First-principles data

- In2Au4SbBi in I4/mmm: DFT (PBEsol) (remark: doubtful: it relaxed to a cell whose proportions differ from the given one's by over 8%) density of states N(E) averaged over approximately E_F ± 0.4 eV 0.416 states/eV per atom
- MgCo6Zn6 in C2/m, Rh substituting for Co (site 1 of 2), 1 in 12: HSE12 density of states N(E) averaged over approximately E_F ± 0.4 eV 0.211 states/eV per atom, spin polarization P close to the Fermi level 27.03 %, M_tot per cell 19.01 μ_B, max. atomic spin moment m_s 1.925 μ_B
- orthorhombic PtNi2B (platinum nickel boride) in Cmcm, v_Ni (q = 0), 24-atom simulation cell: r²SCAN+rVV10 density of states N(E) averaged over approximately E_F ± 0.4 eV 0.653 states/eV per atom
- monoclinic Y2Cu3Al2 intermetallic in C2/m: DFT (PBEsol) density of states N(E) averaged over approximately E_F ± 0.4 eV 0.609 states/eV per atom, isotropic shear modulus μ (Hill approximation) 38.95 GPa, E_Hill 102.1 GPa, maximum zone-centre phonon frequency ω_max of the modelled cell 303.8 cm⁻¹, Poisson's ratio (Hill) 0.310, speed of sound (longitudinal, polycrystalline) 5.004 km s⁻¹
- CoNi3Cu2Al6 in P4mm, Hg substituting for Al (site 2 of 6), 16.7% Hg: DFT (PBEsol) density of states N(E) averaged over approximately E_F ± 0.4 eV 0.380 states/eV per atom, spin polarization P close to the Fermi level 2.98 %, M_tot per cell 0.285 μ_B, max. atomic spin moment m_s 0.316 μ_B
- LaYSbO2 in I4mm, C substituting for O, 1 in 10: r²SCAN+D3(BJ)-ATM density of states N(E) averaged over approximately E_F ± 0.4 eV 0.335 states/eV per atom
- orthorhombic MoPt2Si3 (molybdenum platinum silicide) in Pmc21, Sn_Si (next to 1 Mo, 5 Pt and 2 Si), substituted fraction x = 1/12: rev-vdW-DF2 density of states N(E) averaged over approximately E_F ± 0.4 eV 0.218 states/eV per atom
- tetragonal BaCaRh2Ge2 (barium calcium rhodium germanide) in P4mm: optB88-vdW density of states N(E) averaged over approximately E_F ± 0.4 eV 0.536 states/eV per atom
- Ag2Cu3NiSn2 in Pmm2, neutral Cu-on-Sn antisite (site 1 of 2), 32-atom cell: vdW-DF2 density of states N(E) averaged over approximately E_F ± 0.4 eV 0.380 states/eV per atom
- hexagonal HfNi3Ge2 (hafnium nickel germanide) in P63/mmc, Ge_Ni (q = 0) (11-fold site), 36-atom simulation cell: DFT (PBEsol) density of states N(E) averaged over approximately E_F ± 0.4 eV 0.508 states/eV per atom
- orthorhombic La2PtAuZn4 intermetallic in Amm2: MS-PBEl density of states N(E) averaged over approximately E_F ± 0.4 eV 0.560 states/eV per atom
- trigonal C4HfSi2Ta in P3m1: LDA (VWN) density of states N(E) averaged over approximately E_F ± 0.4 eV 0.257 states/eV per atom
- rhombohedral Pd2Sn4Sb (palladium tin antimonide) in R-3m: MS-PBEl density of states N(E) averaged over approximately E_F ± 0.4 eV 0.462 states/eV per atom
- fluorite-type Al2Pt in Fm-3m: TM density of states N(E) averaged over approximately E_F ± 0.4 eV 0.392 states/eV per atom
- cubic USi3 (uranium silicide) in Pm-3m: HSEsol density of states N(E) averaged over approximately E_F ± 0.4 eV 0.505 states/eV per atom
- Mn2Co21B6 in Fm-3m, Cu substituting for Co (3-fold site), 1 in 21: r²SCAN+rVV10 density of states N(E) averaged over approximately E_F ± 0.4 eV 0.851 states/eV per atom, spin polarization P close to the Fermi level -52.99 %, M_tot per cell 36.13 μ_B, max. atomic spin moment m_s 3.646 μ_B